* gas-phase dissociation IrCp2⁺ → IrCp⁺ + Cp: ωB97M-V//ωB97X-D3(BJ) (remark: not checked against measurements) fragmentation energy at 0 K 6.92 eV
* gas-phase dissociation Ta(vinyl)F4⁺ → TaF4 + C2H3⁺: ωB97M-V//ωB97X-D3(BJ) (remark: not checked against measurements) fragmentation energy at 0 K 2.06 eV